First-principles data

additional He atom in a-Ti35Al15N50, in one cell, at the highest saddle of the easiest endless path, with nearby atoms N 1.95, N 2.04, Ti 2.18, Ti 2.27, Ti 2.60 Å away | r²SCAN (remark: a learned potential made the glass) | He net atomic charge (Bader partitioning): -0.08 e | He partial volume (approx.): 6.1 Å3 | ΔM_cell on adding He: 0.81 μ_B | maximum host-atom displacement d_max (found for nitrogen): 0.69 angstrom